Computed values

According to r2SCAN+rVV10, CsRb₂ZrCl₈ (P2/m, No. 10) has a net spin moment of 0.00 μ_B/atom.
According to DFT-HSE06, Bi₃TeCl₇ (P3m1, No. 156) has a calculated electronic band gap of 3.06 eV.
According to DFT-r2SCAN, HfGaGe (Cmcm, No. 63) has an interband ε2 averaged over 800–2500 nm of 25.
At the r2SCAN+U level, CaMnO(BO₃) (Pnma, No. 62) shows a V/N of 10.9 Å³/atom.
At the r2SCAN shifted to the HSE06 gap level, LaPd₂H₃ (Cc, No. 9) shows a n∞ of 3.52, an optical dielectric constant of 12.4, a real refractive index (589 nm) of 3.71, a zero-frequency electronic birefringence Δn(0) of 0.357, a birefringence value (Δn) at λ = 589 nm of 1.839 and a photon energy hν at the 1 per micron onset of direct absorption of 1.54 eV.
According to DFT-r2SCAN, Zr₂TiGe₂ (P4/mbm, No. 127) has a ΔEf of -0.85 eV atom⁻¹.
At the DFT-r2SCAN level, BaSrPdSi₃ (Fmmm, No. 69) shows a ΔEf of -0.66 eV atom⁻¹.
At the r2SCAN+rVV10 shifted to the HSE06 gap level, C₁₄H₃₂MgN₁₀O₁₆ (P-1, No. 2) shows a photon energy hν at the 1 per micron onset of direct absorption of 3.34 eV, a calculated blueshift of the absorption onset from the bandgap of 0.02 eV, a photon energy hν at the 10 per micron onset of direct absorption of 4.22 eV, a 589 nm absorption coefficient due to k-conserving transitions of 0.00 per μm and a maximum theoretical PV efficiency for a 0.5-micrometer-thick absorber (direct absorption only) of 0.6 %.
According to DFT-r2SCAN, Ti2Rh3Sn2 (R3m) has a slope of ln(magnetic moment) vs. ln(volume) of 0.14 and a bulk modulus −V(∂P/∂V) of 171 GPa.
At the DFT-r2SCAN level, Li₂YbTa₂O₇ (I4/mmm, No. 139) shows a V/N of 11.7 Å³/atom.
At the DFT-r2SCAN level, CrMn₂Pt (P4/mmm, No. 123) shows a small-sphere absorption in water over the 400–700 nm range of 12 μm²/μm³ and a small-sphere absorption in water over the 700–1350 nm range of 3.3 μm²/μm³.
According to r2SCAN + spin-orbit coupling, SrZn(SeO₃)₂ (P2₁/c, No. 14) has a valence-band spin splitting of 0.00 meV, a valence-band spin-splitting strength αv of 0.00 eV Å, a conduction-electron spin splitting of 0.00 meV and a spin-splitting parameter α of the conduction band of 0.00 eV Å.